First-principles data

Q: What does PBEsol ΔSCF on r2SCAN+rVV10 geometries give for a surface Ti atom (bonded to 8 Si, and to I of the adsorbate; 0.1 Å above the adsorbate-free surface's top heavy atom; one of 2 alike) beside intact adsorbed HfI4 on TiSi2(001) (Strukturbericht C54, clean surface) (coverage 0.64 × 10¹⁴ cm⁻²) (remark: its lab check passed, but had no case like this; the thin slab distorts; the surface is metastable, as it has a lower form; its calibration, in a metal, may not carry over)?
A: The Ti 2p3/2 core-level binding energy (CLBE, Fermi-level reference, aligned to one measured peak) is 453.92 eV.

Q: What does PBEsol ΔSCF on r2SCAN+rVV10 geometries give for a surface Ti atom (bonded to 5 N and H, and to C of the adsorbate; 0.1 Å below the adsorbate-free surface's top heavy atom) beside intact adsorbed (benzene)(1,3-cyclohexadiene)ruthenium on clean (100)-oriented TiN surface (coverage 0.86 × 10¹⁴ cm⁻²) (remark: its lab check passed, but had no case like this; partly dissociated, with a bond stretched by over 18%; its calibration, in a metal, may not carry over)?
A: The Ti 2p3/2 core-level binding energy (CLBE, Fermi-level reference, aligned to one measured peak) is 454.92 eV.

Q: What does PBEsol ΔSCF on r2SCAN geometries give for a Ti atom (bonded to 5 N at 2.05 to 2.13 Å; 2.2 Å from the defect's centre; 2.0 Å into the electrode from the electrode's outer plane) at an N vacancy (4.3 Å into the electrode from the electrode's outer plane) in a stack of amorphous HfO2 layer between (001)-oriented TiN electrodes with an additional 5.2 oxygen atoms per square nanometre (remark: atoms' shifts narrowly missed their lab check; one small model of the interface; the stack has a lower, rebuilt form; includes a wider rearrangement of the stack)?
A: The Ti 2p3/2 core-electron binding energy (CEBE) from the Fermi level, with one-line calibration to experiment is 455.25 eV, the ΔE_B(Ti 2p) relative to the electrode-interior average without the defect is -0.25 eV, the Ti 2p initial-state shift with respect to the average binding energy in the electrode interior of the defect-free stack is -0.23 eV and the screening term of ΔBE(Ti 2p) vs. avg. BE inside the electrode without the defect is -0.02 eV.

Q: What does HSE06 ΔSCF on r2SCAN+rVV10 geometries give for a Ti atom (bonded to 4 O, and to 2 Si of the surface) of intact adsorbed Ti(OMe)4 on clean Si(100)-p(2×2) surface with asymmetric dimers (coverage 0.85 × 10¹⁴ cm⁻²) (remark: its lab check passed, but had no case like this; its calibration, in a metal, may not carry over; less sure, as electrons probably drifted into a level that the hole pulls down; less sure for a transition metal in a compound)?
A: The Ti 2p3/2 binding energy (referenced to the vacuum level of the adsorbate-free surface, calibrated to one measured line) is 461.88 eV.

Q: What does r2SCAN ΔSCF on r2SCAN+rVV10 geometries give for a Ti atom (bonded to 4 O, and to O of the surface) of intact adsorbed Ti(OEt)4 on α-cristobalite SiO2(101) surface with 4.9 single silanol groups per nm² (coverage 0.61 × 10¹⁴ cm⁻²) (remark: its lab check passed, but had no case like this; its calibration, in a metal, may not carry over; less sure for a transition metal in a compound)?
A: The Ti 2p3/2 binding energy (referenced to the vacuum level of the adsorbate-free surface, calibrated to one measured line) is 462.60 eV.

Task: estimate the RPBE ΔSCF on r2SCAN+rVV10 geometries result for a surface Ti atom (bonded to 6 C; 2.2 Å below the surface's top heavy atom; one of 13 alike) of bare TiC(100) (remark: its lab check passed, but had no case like this; its calibration, in a metal, may not carry over).
Answer: Ti 2p3/2 core-level binding energy (CLBE, Fermi-level reference, aligned to one measured peak) 454.34 eV

Task: estimate the PBEsol ΔSCF on r2SCAN+rVV10 geometries result for a Ti atom (bonded to 4 I, and to N of the surface) of intact adsorbed TiI4 on (0001)-oriented β-Si3N4 with surface concentrations of 6.0 × 10¹⁴ NH2/cm² and 6.0 × 10¹⁴ NH/cm² (coverage 0.67 × 10¹⁴ cm⁻²) (remark: its lab check passed, but had no case like this; its calibration, in a metal, may not carry over; a bond of the surface opens; less sure, as electrons probably drifted into a level that the hole pulls down; less sure for a transition metal in a compound).
Answer: Ti 2p3/2 binding energy (referenced to the vacuum level of the adsorbate-free surface, calibrated to one measured line) 459.81 eV

Task: estimate the HSE06 ΔSCF on r2SCAN+rVV10 geometries result for a surface Ti atom (bonded to 5 O, and to Cl of the adsorbate; 1.6 Å below the adsorbate-free surface's top heavy atom) beside the adsorbed product of the step O-H* + TiCl4 → O-TiCl3* + HCl on anatase TiO2(001) hydroxylated to 4.7 terminal OH groups/nm² (coverage 0.78 × 10¹⁴ cm⁻²) (remark: its lab check passed, but had no case like this; the real surface's full reconstruction is left out; its calibration, in a metal, may not carry over; the product may have lower forms; less sure for a transition metal in a compound).
Answer: Ti 2p3/2 binding energy (referenced to the vacuum level of the adsorbate-free surface, calibrated to one measured line) 463.73 eV